Calculated properties

[r2SCAN+rVV10] PtPd₅GeSi₂ (P1, no. 1): electronic density of states near the Fermi level (within about 0.4 eV) = 0.218 states/eV per atom
[GGA-PBE] Pt₃Se₄Te₂ (P3m1, no. 156), substitutional Fe on the Pt site (site 3 of 3), on 1 of 12 sublattice sites: electronic density of states near the Fermi level (within about 0.4 eV) = 0.347 states/eV per atom, total spin moment per cell = 0.000 μ_B, maximum local spin moment = 0.000 μ_B
[GGA-PBE] moncheite (platinum ditelluride), neutral Te vacancy, supercell size: 27 atoms: electronic density of states near the Fermi level (within about 0.4 eV) = 0.411 states/eV per atom
[GGA-PBEsol] ε-tantalum(III) nitride (P6̄2m, no. 189), substitutional O on the N site, on 1 of 18 sublattice sites: electronic density of states near the Fermi level (within about 0.4 eV) = 0.148 states/eV per atom
[r²SCAN] NbMoN₂ (P3m1, no. 156), neutral N vacancy (site 1 of 4), supercell size: 32 atoms: electronic density of states near the Fermi level (within about 0.4 eV) = 0.343 states/eV per atom
[DFT-LDA] Nb₂CO (R3̄m, no. 166), neutral Nb vacancy, supercell size: 28 atoms: electronic density of states near the Fermi level (within about 0.4 eV) = 0.316 states/eV per atom
[r²SCAN] rock salt hafnium(III) nitride (Fm3̄m, no. 225), neutral Hf vacancy, supercell size: 54 atoms (remark: doubtful): electronic density of states near the Fermi level (within about 0.4 eV) = 0.236 states/eV per atom
[r²SCAN] Mo4GaSe8 (F-43m) (remark: doubtful): electronic density of states near the Fermi level (within about 0.4 eV) = 0.352 states/eV per atom, spin polarisation of the electronic states near the Fermi level = -43.66 %
[r²SCAN] VMoN₂ (P6₃/mmc, no. 194), neutral Mo vacancy, supercell size: 32 atoms: electronic density of states near the Fermi level (within about 0.4 eV) = 0.483 states/eV per atom
[revPBE] ordered TiGe₀.₂₅Si₁.₇₅ (C2, no. 5), substitutional Ga on the Si site (site 1 of 5), 14.3% Ga doping: electronic density of states near the Fermi level (within about 0.4 eV) = 0.447 states/eV per atom
[PW91] MgZnHf4N6I2 (I4/mmm) (remark: doubtful): electronic density of states near the Fermi level (within about 0.4 eV) = 0.210 states/eV per atom
[optB88-vdW] Si3CGe2 (Cm), P substituting for C (site 1 of 2), 1 in 6: electronic density of states near the Fermi level (within about 0.4 eV) = 0.129 states/eV per atom
[r²SCAN] AuIn₂ (Fm3̄m, no. 225), substitutional Si on the In site, on 1 of 16 sublattice sites: electronic density of states near the Fermi level (within about 0.4 eV) = 0.312 states/eV per atom
[r²SCAN] Ti₃Sn (Pm3̄m, no. 221), neutral Ti vacancy, supercell size: 32 atoms: electronic density of states near the Fermi level (within about 0.4 eV) = 1.353 states/eV per atom
[GGA-PBEsol] Ta₂Si₃C₅ (R3m, no. 160), neutral Si vacancy (site 1 of 3), supercell size: 40 atoms: electronic density of states near the Fermi level (within about 0.4 eV) = 0.299 states/eV per atom
[PBE+D3(BJ)] Hf₃SnSe₈ (P3̄m1, no. 164), neutral Hf vacancy, supercell size: 36 atoms: electronic density of states near the Fermi level (within about 0.4 eV) = 0.428 states/eV per atom